Computed values

At the HSE06 on r2SCAN geometries level, an O atom (bonded to 2 In and 2 Zn; 3.16 Å from the defect) at an O vacancy (charge +2; the missing O was bonded to 2 In and 2 Zn; nearest metals Zn at 2.1 Å, In at 2.2 Å, In at 2.6 Å, Zn at 2.8 Å and Zn at 3.1 Å) in amorphous In-Ga-Zn oxide (In:Ga:Zn = 5:1:6) (remark: such values missed their lab check; a learned potential made the glass) shows a ¹⁷O quadrupolar coupling constant C_Q of -3.85 MHz.
According to r2SCAN with half a core hole, an O atom (neighbours Ga at 1.89 Å (which has 5 O), In at 2.11 Å (5 O), In at 2.14 Å (5 O), In at 2.36 Å (6 O)) in amorphous indium gallium oxide with an atomic In:Ga ratio of 1:2 (defect-free, quenched sample 4, 1 eV broadening, energy scale calibrated to ZnO's measured peak) (remark: such values missed their lab check; a learned potential made the glass) has a leading-edge position of the O K-edge XAS at σ_abs = 0.25 Mb of 531.65 eV, a normalized first moment of the O K-edge XAS spectrum over 528–548 eV of 539.01 eV, an oxygen K-edge absorption peak energy (1st of 5 peaks) of 533.4 eV, an O K-edge XAS peak position (peak 2 of 5) of 534.9 eV, a hν at O K-edge XAS peak 3 of 5 of 536.6 eV and an O K-edge XAS peak position (4th of 5 peaks) of 540.6 eV.
At the rev-vdW-DF2 level, cyclic surface species [CCCHCHCH] on the Al termination of Ni2Al3(10-11) (remark: this method missed its lab check) shows a formation energy with CH4(g) and H2(g) as reference states of 4.84 eV.
At the harmonic transition-state theory on RPBE//rev-vdW-DF2 level, the reaction ScCp2Cl* → ScCpCl* + (Cp)* on Al/Sc-terminated Al3Sc(111) precovered with 3.4 CH3CH(CH2)CH3 per nm² (2.03 nm² cell) (remark: DFT didn't follow the whole path; may be too fast, as any rise to the separated fragments isn't counted; the reactant is unbound in this method, so this means little) shows a decadic logarithm of the forward rate coefficient in s⁻¹ at 200 °C of -36.2, a decadic logarithm of the forward rate coefficient in s⁻¹ at 300 °C of -28.0 and a decadic logarithm of the forward rate coefficient in s⁻¹ at 400 °C of -22.2.
According to RPBE, diffusion of the pair of substitutional Cu and a vacancy on Ni sites in bulk MnP-type NiSi (remark: not checked against measurements) has an energy barrier for migration of 2.30 eV.
According to DFT (PBEsol), the band of the Si-F stretch of F bonded to Ru and Si (mixed with the Si-F stretch of F bonded to Si; one mode per cell) at the reacting site before the step F* + SiF3* → SiF4 (earlier: SiF4 dissociates at its bond to F) on uncovered (0001) face of ruthenium (1.0 nm² cell) (remark: such values missed their lab check in r2SCAN+rVV10) has an ω_harm of 694 cm^-1.
According to PBEsol ΔSCF on r2SCAN+rVV10 geometries, a Cl atom (bonded to Ti; Cl-Ti 2.17 Å) of intact adsorbed TiCl4 on fluorinated monoclinic HfO2(001) surface with 7.6 bridging F atoms per nm² (coverage 0.95 per nm²) (remark: not checked against measurements; one of several forms of this termination; the surface is metastable, as it has a lower form) has a Cl 2p3/2 XPS chemical shift referenced to the Cl atom bonded to Ti in the free TiCl4 molecule of -1.27 eV.
According to BEEF-vdW on rescaled rev-vdW-DF2 geometries, Nb in place of one Co atom 4.1 Å below the Al/Co-terminated CoAl(110) surface (remark: the same calculation in rev-vdW-DF2 missed its lab check on pure metals) has a Nb_Co defect formation energy (μ_Nb from solid Nb, μ_Co from ferromagnetic bulk Co) of 2.68 eV.
According to optB88-vdW on rev-vdW-DF2 geometries, an ordered monolayer of the carboxylic acid C13H10O2 (R-COOH → RCOO* + ½ H2, R = biphenyl-4-yl) on pristine (110) face of NiAl (4.33 molecules per nm², 2 per cell) (remark: not checked against measurements; noisy by about 0.05 eV) has a work function of the surface without the monolayer of 4.88 eV.
At the r2SCAN-D4/SMD//B3LYP-D4 level, the aqueous cleavage of the Al-N bond of Al(NH2)2(NH3)-NHAl(NH2)2(NH3) (a cluster model of AlN) by H2O2 (keeping its O-O bond) (3 further explicit waters, etchant at 1 mol/L, a path on which the metal first binds the new group) (remark: this method missed its lab check; includes the metal's uptake of water; the metal may hold too few waters; forms with a further bridge, which can be much lower, were left out) shows a Gibbs free energy of the reactant complex relative to the separated reactants at 25 °C of -236.5 kJ/mol, a ΔG‡(TS1) vs. separated reactants (Al–O formation, 25 °C) of -198.1 kJ/mol, a ΔG of the intermediate vs. separated reactants (bond intact, new ligand other than H2O on the metal, 25 °C) of -247.8 kJ/mol, a ΔG of TS2 vs. separated reactants (Al–N cleavage, 25 °C) of -202.8 kJ/mol and a ΔG of the product complex vs. separated reactants (25 °C) of -251.0 kJ/mol.
At the HSE06 on r2SCAN+rVV10 geometries level, polar Pca2₁ Hf0.5Zr0.5O2 containing Er on 6.25% of cation sites together with compensating O-site vacancies on 1.56% of O sites ((001) film at 0% biaxial strain, one quasi-random Hf15Zr15Er2O63 cell, uniform polarization reversal with the polar and spacer layers swapping roles) (remark: not checked against measurements) shows a ΔEsw (switching barrier) of 47.2 meV per formula unit.
At the r2SCAN + harmonic transition-state theory level, P hopping between interstitial positions in platinum (Fm-3m, No. 225) (under 1 bar of P2, as if the solution stayed dilute and no compound formed) (remark: not checked against measurements; run without spin, though r2SCAN would give the crystal moments; the small cell strains the saddle, raising its energy; beyond the dilute limit, so only a formal value) shows a log₁₀ of the permeability Φ (atoms m⁻¹ s⁻¹) at 100 °C of 8.1 and a log₁₀ of the permeability Φ (atoms m⁻¹ s⁻¹) at 400 °C of 12.4.